With DFT (PBEsol), we obtain for B2 NiMn (uniaxially strained by -4.5% along [111]) a magnetic moment of 2.1 μB per atom.
With DFT (PBEsol), we obtain for ZnNi2O4 spinel (ferromagnetic configuration) a magnetic moment of 0.3 μB per atom.
With MACE-MPA-0 (machine-learned potential), we obtain for HgZnSeTe [R3m] a bulk modulus of 41 GPa.
Calculations on YAl3O6 [Pm] with MACE-MPA-0 (machine-learned potential) yield a bulk modulus of 119 GPa.
With DFT (PBEsol), we obtain for clinopyroxene MgGeO3 (uniaxially strained by +3.6% along [001]) a mean transverse strain of -0.812 %.
With r2SCAN meta-GGA, we obtain for CSiO4 [P-6m2] (remark: doubtful) a hole mass (harmonic mean over directions) of 1.897 m_e.
Calculations on RuNiSi4 [R-3m] (external pressure of 5 GPa) with DFT (PBEsol) yield a lattice constant a of 3.820 Å, a lattice constant c of 19.25 Å, a density of 5.571 g/cm³, a mean distance to the nearest neighbour of 2.328 Å, a shortest distance from Si to its first shell of neighbours of 2.301 Å and a longest distance from Si to its first shell of neighbours of 2.857 Å.
Calculations on SnGe3HfSiN8 [Pm] with PET-OMAD-S (machine-learned potential) yield a formation energy of -0.4 eV per atom.